According to PET-MAD-S 1.6 (machine-learned potential), HfSnPb (C2/m) (superlattice period 2 + 2) has a formation energy of -0.06 eV per atom.
According to DFT (PBEsol), HgCu<sub>2</sub>SbS<sub>4</sub> (I-42m) has a reflectance at 589 nm of 36.16 %, a refractive index at 589 nm of 3.316, an extinction coefficient at 589 nm of 1.466, a refractive index at 193 nm of 1.919 and an extinction coefficient at 193 nm of 1.979.
According to DFT (PBEsol), AgGa3P2Se2 (P-4m2) has a hole mass (harmonic mean over directions) of 0.188 m_e.
At the DFT (PBEsol) level, HfCoB<sub>3</sub> (Cmcm) shows a volume of 9.0 Å³ per atom.
At the PBEsol+DMFT level, Nb<sub>2</sub>Cr<sub>3</sub>Co (R-3m) shows a largest lasting moment of a d shell in the paramagnet of 0.329 μB, a largest instantaneous moment of a d shell of 1.982 μB and a mass enhancement of the quasiparticles of 1.324.
At the DFT (PBEsol) level, Nb2WAl (P4/mmm) shows a volume of 16.6 Å³ per atom.
At the SevenNet-0+D3(BJ) (machine-learned potential) level, InBiV<sub>2</sub>O<sub>8</sub> (I-4) (superlattice period 1 + 1) shows an elastic Debye temperature of 352.9 K.
At the DFT (PBEsol) level, Fe<sub>2</sub>CoNi (Pmmm) (remark: doubtful) shows a density of states within about 0.4 eV of the Fermi level of 1.099 states/eV per atom and a spin polarisation near the Fermi level of -37.81 %.
At the hybrid DFT (HSE06) level, Mg<sub>4</sub>Y<sub>6</sub>AlZn (P2/m) (superlattice period 1 + 1) shows a density of states within about 0.4 eV of the Fermi level of 0.696 states/eV per atom.
According to DFT-LDA, hexagonal close-packed Sn has a density of states within about 0.4 eV of the Fermi level of 0.518 states/eV per atom.
At the DFT-LDA level, MnFe (Pm-3m) (remark: doubtful: it includes the strain energy of another functional's geometry) shows a formation energy of 0.10 eV per atom.
According to DFT (PBEsol), ordered Ta<sub>0.5</sub>Nb<sub>1.5</sub>CoNi (Cm) (superlattice period 2 + 2) has a volume of 14.0 Å³ per atom.
At the DFT (r2SCAN) level, Fe<sub>2</sub>CoNi<sub>2</sub>Ir<sub>7</sub> (Cmmm) (superlattice period 1 + 1) shows a density of states within about 0.4 eV of the Fermi level of 0.976 states/eV per atom, a spin polarisation near the Fermi level of -3.24 % and a largest spin moment on one atom of 3.204 μB.
At the DFT (r2SCAN) level, Sc<sub>6</sub>In<sub>2</sub>CN (P4/mmm) (superlattice period 1 + 1) shows a volume of 18.3 Å³ per atom.
At the DFT (r2SCAN) level, NiPtO<sub>4</sub> (P-3m1) (superlattice period 4 + 4) shows a hole mass (harmonic mean over directions) of 2.560 m_e.
At the DD-r2SCANH level, ordered CsBa<sub>0.5</sub>Sr<sub>0.5</sub>Sb (Pccm) (superlattice period 1 + 1) shows a theoretical band gap of 2.04 eV.
At the DFT (r2SCAN) level, ordered Cr<sub>5</sub>Sn<sub>0.5</sub>Ge<sub>0.5</sub> (Cmmm) (superlattice period 1 + 1) shows a volume of 12.1 Å³ per atom.
According to rVV10, a two-dimensional structure of CrSCl (bilayer, 180° twist, Cl on top of Cl) (remark: doubtful) has an ionization potential of 6.44 eV.
At the HSEsol level, HfFeIr<sub>2</sub>Co<sub>2</sub>Al<sub>2</sub> (P-4m2) shows a net magnetic moment of 0.75 μB per atom.
According to DFT (r2SCAN), ordered NbSn<sub>0.5</sub>Si<sub>0.5</sub>As (P-4m2) (superlattice period 1 + 1) has a volume of 18.0 Å³ per atom.
At the hybrid DFT (HSE06) level, ordered BaZn<sub>0.5</sub>Hg<sub>0.5</sub>O<sub>2</sub> (P2/m) (superlattice period 1 + 1) shows a median energy of the optical transitions of 8.677 eV.
According to DFT (r2SCAN), SrAuSnPb (C2/m) (superlattice period 2 + 2) has a mean distance from Sn to its 3 nearest neighbours of 2.807 Å and a mean distance from Pb to its 3 nearest neighbours of 2.891 Å.
According to DFT (r2SCAN), a two-dimensional structure of GeP (2L, parallel, top-layer P over bottom-layer Ge) has an electron affinity of 4.60 eV.
According to hybrid DFT (HSE06), MgAlGaSe<sub>4</sub> (P222) (superlattice period 3 + 3) has a mean electron effective mass of 0.21 electron masses.